* Si₂H₆/Rh(111), clean surface, coverage 1.01 per nm², reacted: split into Si2H2 (on Rh) and 4 × H (on Rh), 4 Si-H bonds opened: rev-vdW-DF2 min. d(Si–Rh), adsorbate Si to surface Rh 2.27 Å
* NF₃ on the fluorinated (001) surface of monoclinic HfO₂ carrying 7.6 bridging F atoms per nm², 0.95 intact molecules per nm²: RPBE-D3//r²SCAN+rVV10 (remark: not checked against measurements; one of several forms of this termination; the surface is metastable, as it has a lower form; at best metastable, as a reacted form is lower in r2SCAN+rVV10) adsorption energy E_ads (negative = exothermic) -0.16 eV
* electron-impact dissociative attachment of W(O)H₂ gas forming W(O)H and H⁻: r²SCAN-D4//ωB97X-D3(BJ) (remark: not checked against measurements) minimum energy thermochemically required for the reaction at 0 K 2.60 eV
* cubic strontium titanium oxide, Cr incorporated on the Ti sublattice: r²SCAN with HSE06 band edges (remark: this method missed its lab check on levels) zero-phonon energy for electron capture at a centre of charge 0 1.70 eV, Franck–Condon shift for electron capture at charge 0 0.74 eV, average phonon energy ⟨ħω⟩ for electron trapping at a defect of charge 0 83 meV, Huang–Rhys factor S (lower bound, electron capture, q = 0) 8.9, classical activation energy for non-radiative electron capture by a centre of charge 0 0.31 eV, emission linewidth at 300 K for electron capture by the 0 charge state 0.61 eV
* amorphous Ga-Zn oxide (Ga:Zn = 1:2), O atom (bonded to 1 Ga and 3 Zn; 3.70 Å from the defect) at interstitial H (charge -1; as H on metal; nearest metals Zn at 1.6 Å, Zn at 1.8 Å, Ga at 2.8 Å, Ga at 2.9 Å and Ga at 3.1 Å): r²SCAN (remark: not checked against measurements; a learned potential made the glass; usually not the lowest form at this charge; without the cell's charged background, about 0.2 eV higher per unit of positive charge; with the core hole its sign may differ) O 1s binding energy shift in the initial-state approximation, relative to the O mean in the pristine film -0.74 eV, ΔEB(O 1s, initial state) with respect to the same site in the defect-free cell 0.02 eV
* TiN(111) terminated by a full O overlayer where the next N plane would sit, with one H per three O, reaction O-H* + Mo(NMe2)4 → O-Mo(NMe2)3* + HNMe2 (Mo(NMe2)4 = tetrakis(dimethylamido)molybdenum), in-plane cell area 0.93 nm²: RPBE//r²SCAN+rVV10 (remark: r2SCAN+rVV10 missed its lab check on barriers; a lower, reacted state exists; from a constrained structure, not a true saddle) reaction barrier from the adsorbed state 0.80 eV
* amorphous oxide with a metal composition of In:Ga:Zn = 1:3:6, Zn atom (bonded to 4 O; 3.14 Å from the defect) at an O vacancy (charge +2; the missing O was bonded to 1 Ga and 3 Zn; nearest metals Zn at 2.1 Å, Ga at 2.3 Å, Zn at 2.5 Å, Zn at 2.6 Å and Zn at 3.1 Å): LAK on r²SCAN geometries (remark: such values missed their lab check; a learned potential made the glass; includes a lasting rearrangement of the glass; the sign means little, as η is near 1) ⁶⁷Zn C_Q 16.8 MHz
* *SiH₄ → *SiH₃ + *H on Ru(0001) predosed with silicon to 11.8 atoms nm⁻², slab cell with a surface area of 1.02 nm²: harmonic transition-state theory on r²SCAN+rVV10//rev-vdW-DF2 (remark: the same calculation in rev-vdW-DF2 missed its lab check on clean surfaces' barriers; the surface itself rearranges; the layer rearranges into a lower form than its reference; the layer has a lower arrangement that the search missed) log10(k_rev/s⁻¹) at 300 °C, per site at unit coverages -3.6
* amorphous Ga2O3, Ga atom (bonded to 5 O at 1.83 to 2.15 Å) (the lower in coupling of 2 such), defect-free, quenched sample 2: LAK on r²SCAN geometries (remark: such values missed their lab check; a learned potential made the glass) ⁷¹Ga C_Q -21.5 MHz
* 2-atom tungsten cluster supported on monolayer HfS₂ in the 1T phase, unreacted with the surface: HSE06+D3(BJ)//r²SCAN+rVV10 (remark: the same calculation in r2SCAN+rVV10 missed its lab check; rests on an intact structure that is metastable against reacting with the surface; the program warned about an electronic state) energy of the heaped or upright form less the flat-lying form 0.72 eV
* amorphous InGaZnO4, O atom (of those within 4 Å) whose 1s level changes most at interstitial H (charge -1): r²SCAN ΔSCF (remark: not checked against measurements; a learned potential made the glass; some sites aren't minima in HSE06; some sites include a lasting rearrangement of the glass; most sites probably have a lower form) 1σ spread of the O 1s core-level binding-energy shift over 63 sites 0.45 eV
* the gas-phase dissociation RhCl(PF3)2 → RhCl(PF3) + PF3: B2GP-PLYP-D3(BJ)//ωB97X-D3(BJ) (remark: not checked against measurements; a ground state's spin is unsure) bond dissociation energy at 0 K 2.30 eV